First-principles data

| compound | symmetry | case | theory | remark | E_m along [010] [eV] | upper bound on E_m for in-plane migration in (100) [eV] | upper bound on the migration barrier for three-dimensional diffusion [eV] | highest transition-state energy among the impurity hops, referenced to the ground-state impurity–vacancy complex [eV] |
|---|---|---|---|---|---|---|---|---|
| Ni2Si | Pnma | Re diffusion by exchange with a vacancy, on Ni's site, paired with a vacancy of Ni, axes b < a < c | optB86b-vdW on r2SCAN geometries | not checked against measurements; activation energies built on it missed their lab check | 1.75 | 2.48 | 2.71 | 1.75 |